r2SCAN+rVV10 run on Ca(PF6)2 (space group P-4m2) finished: density-of-states mass of conduction electrons = 0.65 m₀, CB effective density of states at 300 K = 1.3e+19 cm⁻³, energy separation to the next conduction band = 0.43 eV, effective hole mass = 6.0 m₀, DOS effective mass m*_DOS (holes) = 8.9 m₀, N_V (300 K) = 6.7e+20 cm⁻³
r2SCAN+rVV10 run on Ta2RhSe6 (space group C2/m) finished: resistivity–mean free path product along the worst axis = 535 ×10⁻¹⁶ Ω m²